Calculated properties

r2SCAN + SOC gives trigonal Ba3 Lu2 Mo1 O9 (space group P-3m1) a magnitude of the valence-band spin splitting of 0.00 meV, a spin-splitting parameter α of the valence band of 0.00 eV Å, an energy separation of the spin-split conduction bands of 0.00 meV and a spin-splitting strength α in the conduction band of 0.00 eV Å.
r2SCAN + SOC gives monoclinic Br1 I1 O1 Sr2 (space group C2/m) a magnitude of the valence-band spin splitting of 0.00 meV, a spin-splitting parameter α of the valence band of 0.00 eV Å, an energy separation of the spin-split conduction bands of 0.00 meV and a spin-splitting strength α in the conduction band of 0.00 eV Å.
r2SCAN + SOC predicts that tetragonal beryllium diphosphide (space group P4<sub>1</sub>2<sub>1</sub>2) has a magnitude of the valence-band spin splitting of 3 meV and an energy separation of the spin-split conduction bands of 0.00 meV.
r2SCAN + SOC gives monoclinic C2 La2 N4 O1 (space group C2/c) a magnitude of the valence-band spin splitting of 0.00 meV, a spin-splitting parameter α of the valence band of 0.00 eV Å, an energy separation of the spin-split conduction bands of 0.00 meV and a spin-splitting strength α in the conduction band of 0.00 eV Å.